DFT results

We ran r2SCAN meta-GGA on SrCa$_2$Ni$_3$Ir$_3$ (space group C2, No. 5) and found that its ΔE vs. competing phases is 33 meV atom⁻¹ and its density of states at the Fermi level is 0.58 per eV per atom.
When Rb$_2$BaSc$_9$Hf$_6$N$_{18}$ (space group P$\bar{3}$1m, No. 162) is calculated with r2SCAN meta-GGA, the ΔE vs. competing phases is 30 meV atom⁻¹ and the density of states at the Fermi level is 0.08 per eV per atom.